First-principles data

compound	symmetry	case	method	nearest-neighbor distance averaged over all atoms [Å]	slab thickness between the outermost nuclei [Å]	shortest nearest-neighbor distance [Å]
MgBe2P2	P-3m1, #164	(11-20) surface, 7.3 Å film	HSE06	2.225	5.673	2.108
SrCu2AsSb	P4/nmm, #129	(100) surface, 6.6 Å film	r2SCAN	2.655	4.840	2.441
ScIn2GaN4	Cm, #8	(010) surface, 8.0 Å film	r2SCAN	2.089	6.569	1.929
CaAg3In	I4mm, #107	(100) surface, 8.2 Å film	r2SCAN	2.826	6.860	2.739